First-principles data

Hf5Ni (space group P4/mmm) | DFT-r2SCAN | formation enthalpy: -0.1 eV/atom
I6SnTlY (space group P312) | DFT-r2SCAN (remark: doubtful) | electron band mass: 2.71 m_e
BeCdSe2 (space group Cm) | mBEEF | V/N: 22 Å^3/atom
NbSn2Te6 (space group C2/m) | PBEsol+DMFT | largest persistent d-electron local moment in the paramagnet: 0.150 μB | largest equal-time local magnetic moment of any d shell: 1.771 μB | quasiparticle mass enhancement: 1.048